First-principles data

[PET-MAD-S 1.6 (machine-learned potential)] Au2GeSb(001) (Pmmn), 14.8 Å film: surface formation energy = 0.4 J/m2
[MS-B86bl] Mg2Ge (P-62m), (10-10) surface, 12.3 Å film (remark: doubtful: it includes the strain energy of another functional's geometry): surface formation energy = 0.8 J/m2
[SevenNet-l3i5 (machine-learned potential)] Hf2Ge(100) (I4/mcm), 6.5 Å film: surface formation energy = 2.1 J/m2
[SevenNet-0 (machine-learned potential)] Zr2TiRuN4(010) (P2_1/m), 6.4 Å film: surface formation energy = 1.4 J/m2
[r2SCAN+SOC] Y3C(11-20) (R-3m), 5.3 Å film: surface formation energy = 1.3 J/m2
[BEEF-vdW] Ti2Ir3Sn2(11-20) (R3m), 6.6 Å film (remark: doubtful: it includes the strain energy of another functional's geometry): surface formation energy = 1.4 J/m2
[SevenNet-l3i5 (machine-learned potential)] NbPd8(100) (I4/mmm), 4.1 Å film: surface formation energy = 1.6 J/m2
[HSE06] ordered Hf0.8Zr0.2C(110) (I4/mmm), 6.9 Å film (remark: doubtful: it includes the strain energy of another functional's geometry): surface formation energy = 1.8 J/m2
[r2SCAN+SOC] CaPt3Si (I4mm), (100) surface, 6.0 Å film (remark: doubtful: it includes the strain energy of another functional's geometry): surface formation energy = 1.5 J/m2
[r2SCAN+SOC] SrAu6Si(11-20) (R-3m), 10.1 Å film: surface formation energy = 1.0 J/m2
[PBEsol] Ti3MoCo2(101) (P4/mmm), 5.7 Å film: surface formation energy = 2.8 J/m2
[HSE06] Y3Au2Zn (P4/mmm), (110) surface, 12.6 Å film (remark: doubtful: it includes the strain energy of another functional's geometry): surface formation energy = 1.1 J/m2
[PBEsol] UBC(100) (Cmcm), 9.0 Å film: surface formation energy = 3.0 J/m2
[r2SCAN+SOC] Mg4Au2Sn (R-3m), (0001) surface, 7.7 Å film: surface formation energy = 0.8 J/m2
[HISS] MoAl4(100) (I4/m), 13.1 Å film (remark: doubtful: it includes the strain energy of another functional's geometry): surface formation energy = 2.0 J/m2
[PBEsol] Ag2AuVS4(100) (I-42m), 13.8 Å film: surface formation energy = 0.2 J/m2